According to HSE06//r2SCAN+rVV10, bare anatase TiO<sub>2</sub>(001) after bromine-for-oxygen substitution (5.5 O nm⁻² replaced, Br:O exchange ratio 2:1) (1.28 nm² cell) (remark: a rebuilt layer, which a real surface needn't reach; the starting surface has a lower form) has a shift of the vacuum level from the unmodified surface, relative to the potential deep in the slab of 1.70 eV.
According to RPBE//r2SCAN+rVV10, an otherwise bare amorphous HfO<sub>2</sub> slab carrying 5.0 adsorbed HBr per nm² (1.20 nm² cell) (remark: a rebuilt layer, which a real surface needn't reach; one patch of a glass that a learned potential made) has a shift of the vacuum level from the unmodified surface, relative to the potential deep in the slab of 0.41 eV.
At the r2SCAN+rVV10 level, rearranged bare monoclinic ZrO<sub>2</sub>(001) after replacement of 2.8 O/nm² with 2 Br each (1.07 nm² cell) (remark: a rebuilt layer, which a real surface needn't reach) shows a shift of the vacuum level from the unmodified surface, relative to the potential deep in the slab of 0.29 eV.
According to HSE06//r2SCAN+rVV10, the originally bare (1-102) face of alpha-Al<sub>2</sub>O<sub>3</sub> with 6.6 oxygen atoms removed per square nanometer and 2 Br put in place of each (1.22 nm² cell) (remark: a rebuilt layer, which a real surface needn't reach) has a shift of the vacuum level from the unmodified surface, relative to the potential deep in the slab of 1.88 eV.
At the RPBE//r2SCAN+rVV10 level, initially bare rutile SnO2(110), after replacing 2.3 O per nm² by 2 Br each (1.29 nm² cell) (remark: sensitive to the slab's thickness) shows a shift of the vacuum level from the unmodified surface, relative to the potential deep in the slab of 0.15 eV.
According to r2SCAN+rVV10, 0.8 O per nm² adsorbed on Ge(100)-(2×1) with both atoms of every dimer singly capped by H (1.28 nm² cell) (remark: this method missed its lab check on level shifts) has a shift of the vacuum level from the unmodified surface, relative to the potential deep in the slab of 0.02 eV.
According to HSE06//r2SCAN+rVV10, diamond(111), with one H on each top C atom, after adsorbing 2.3 HF per nm² (0.88 nm² cell) (remark: a rebuilt layer, which a real surface needn't reach; r2SCAN+rVV10 missed its lab check on level shifts) has a shift of the vacuum level from the unmodified surface, relative to the potential deep in the slab of 0.93 eV.
At the rev-vdW-DF2//r2SCAN+rVV10 level, GaN(0001), with three F for every four top Ga atoms, after adsorbing 1.9 HF per nm² (1.05 nm² cell) (remark: a rebuilt layer, which a real surface needn't reach; the polar slab has an unscreened field) shows a shift of the vacuum level from the unmodified surface, relative to the potential deep in the slab of -0.74 eV.
According to HSE06//r2SCAN+rVV10, hydroxylated, reconstructed tetragonal SrTiO<sub>3</sub>(001) with a SrO termination, twofold Sr-bridging OH and lattice OH, following replacement of 3.3 OH per nm² by Cl (1.21 nm² cell) has a shift of the vacuum level from the unmodified surface, relative to the potential deep in the slab of 2.67 eV.
At the r2SCAN+rVV10 level, initially bare 4H-SiC(11-20) after adsorption of 14.9 Cl per nm² (1.07 nm² cell) (remark: a rebuilt layer, which a real surface needn't reach; this method missed its lab check on level shifts) shows a shift of the vacuum level from the unmodified surface, relative to the potential deep in the slab of 0.79 eV.
At the RPBE//r2SCAN+rVV10 level, initially bare α-MoO3(010), after replacing 5.4 O per nm² by S (1.29 nm² cell) (remark: the slab may be too thin) shows a shift of the vacuum level from the unmodified surface, relative to the potential deep in the slab of -0.78 eV.
At the r2SCAN+rVV10 level, Si(110), with one H on each top Si atom, after replacing 4.8 H per nm² by I (1.25 nm² cell) (remark: this method missed its lab check on level shifts) shows a shift of the vacuum level from the unmodified surface, relative to the potential deep in the slab of 0.53 eV.
According to rev-vdW-DF2//r2SCAN+rVV10, restructured clean β-Si<sub>3</sub>N<sub>4</sub>(0001) after a surface uptake of 1.3 HF nm⁻² (1.50 nm² cell) has a shift of the vacuum level from the unmodified surface, relative to the potential deep in the slab of -0.38 eV.
At the rev-vdW-DF2//r2SCAN+rVV10 level, α-quartz SiO2(10-10) with 7.6 vicinal silanols per nm², after replacing 0.8 OH per nm² by Cl (1.31 nm² cell) shows a shift of the vacuum level from the unmodified surface, relative to the potential deep in the slab of 0.07 eV.